the reaction Sb(N(CH₃)₂)3(g) + Si₂H₆(g) → Sb(N(CH₃)₂)2(SiH₃)(g) + SiH₃N(CH₃)₂(g) was studied in PW6B95-D3(BJ)//ωB97X-D3(BJ) (remark: not checked against measurements), where its molar reaction enthalpy Δ_rH at T = 298 K equals -45.3 kJ/mol.

gas-phase ligand exchange between InF₃ and Al(N(CH₃)₂)3 to form In(N(CH₃)₂)F₂ and Al(N(CH₃)₂)2F was studied in PW6B95-D3(BJ)//ωB97X-D3(BJ) (remark: not checked against measurements), where its molar reaction enthalpy Δ_rH at T = 298 K equals -74.9 kJ/mol.

Within CCSD(T)//ωB97X-D3(BJ), the protonolysis reaction InCl₃ + CH₃C(O)OH → In(CH₃C(O)O)Cl₂ + HCl in the gas phase is found to have a molar reaction enthalpy Δ_rH at T = 298 K of -18.9 kJ/mol.

Within CCSD(T)//ωB97X-D3(BJ), the protonolysis reaction B(CH₃)₃(g) + CH₃OH(g) → B(CH₃)₂(OCH₃)(g) + CH₄(g) is found to have a molar reaction enthalpy Δ_rH at T = 298 K of -144.9 kJ/mol.

the protonolysis reaction Nb(OH)₂F₃(g) + H₂O(g) → Nb(OH)₃F₂(g) + HF(g) was studied in CCSD(T)//ωB97X-D3(BJ) (remark: the same calculation in ωB97M-V missed its lab check on transition metals' reaction enthalpies), where its molar reaction enthalpy Δ_rH at T = 298 K equals 29.8 kJ/mol.

Within ωB97M-V//ωB97X-D3(BJ), the vapor-phase ligand metathesis of AlH(CH₃)₂ with SiF₄ giving AlH(CH₃)F and SiF₃CH₃ (remark: not checked against measurements) is found to have a molar reaction enthalpy Δ_rH at T = 298 K of -69.3 kJ/mol, a Gibbs free energy of the products relative to the reactants at 100 °C and 1 bar of -72.2 kJ/mol, a Gibbs free energy of the products relative to the reactants at 200 °C and 1 bar of -73.4 kJ/mol, a Gibbs free energy of the products relative to the reactants at 300 °C and 1 bar of -74.5 kJ/mol and a Gibbs free energy of the products relative to the reactants at 400 °C and 1 bar of -75.8 kJ/mol.

the protonolysis reaction BCl(OH)₂(g) + H₂O(g) → B(OH)₃(g) + HCl(g) was studied in ωB97M-V//ωB97X-D3(BJ), where its molar reaction enthalpy Δ_rH at T = 298 K equals -42.7 kJ/mol, its Gibbs free energy of the products relative to the reactants at 100 °C and 1 bar equals -37.6 kJ/mol, its Gibbs free energy of the products relative to the reactants at 200 °C and 1 bar equals -36.3 kJ/mol, its Gibbs free energy of the products relative to the reactants at 300 °C and 1 bar equals -35.0 kJ/mol and its Gibbs free energy of the products relative to the reactants at 400 °C and 1 bar equals -33.7 kJ/mol.

Within PW6B95-D3(BJ)//ωB97X-D3(BJ), the gas-phase protolysis Pt(CH3)CpI2 + HI → PtCpI3 + CH4 (remark: the same calculation in ωB97M-V missed its lab check on transition metals' reaction enthalpies) is found to have a molar reaction enthalpy Δ_rH at T = 298 K of -89.9 kJ/mol.

Within PBE0-D3(BJ)//ωB97X-D3(BJ), the gas-phase reaction between Al(CH₃)₃ and atomic O yielding Al(CH₂)(CH₃)₂ and OH by abstraction is found to have a molar reaction enthalpy Δ_rH at T = 298 K of -23.6 kJ/mol.

Within PW6B95-D3(BJ)//ωB97X-D3(BJ), the gas-phase oxidative addition MoI4 + H2 → MoH2I4 (remark: the same calculation in ωB97M-V missed its lab check on transition metals' reaction enthalpies) is found to have a molar reaction enthalpy Δ_rH at T = 298 K of 108.5 kJ/mol.

Within PW6B95-D3(BJ)//ωB97X-D3(BJ), the vapor-phase oxidative addition (OA) step RhH(PF₃)₃ + HCl → RhH₂Cl(PF₃)₃ (remark: the same calculation in ωB97M-V missed its lab check on transition metals' reaction enthalpies) is found to have a molar reaction enthalpy Δ_rH at T = 298 K of -49.4 kJ/mol.

the gas-phase silylation MoH2Cp2 + Si2Cl6 → MoH(SiCl3)Cp2 + SiHCl3 was studied in PBE0-D3(BJ)//ωB97X-D3(BJ) (remark: not checked against measurements), where its molar reaction enthalpy Δ_rH at T = 298 K equals -83.1 kJ/mol.

the vapor-phase ligand metathesis of HfH₂Cl₂ with SiH₄ giving HfH₃Cl and SiH₃Cl was studied in PW6B95-D3(BJ)//ωB97X-D3(BJ) (remark: not checked against measurements), where its molar reaction enthalpy Δ_rH at T = 298 K equals 134.2 kJ/mol.

Within ωB97M-V//ωB97X-D3(BJ), the gas-phase protolysis WH2Cp2 + CH3CH(CH3)OH → WH(CH3CH(CH3)O)Cp2 + H2 (remark: this method missed its lab check on transition metals' reaction enthalpies) is found to have a molar reaction enthalpy Δ_rH at T = 298 K of 14.9 kJ/mol, a Gibbs free energy of the products relative to the reactants at 100 °C and 1 bar of 39.1 kJ/mol, a Gibbs free energy of the products relative to the reactants at 200 °C and 1 bar of 45.8 kJ/mol, a Gibbs free energy of the products relative to the reactants at 300 °C and 1 bar of 52.2 kJ/mol and a Gibbs free energy of the products relative to the reactants at 400 °C and 1 bar of 58.5 kJ/mol.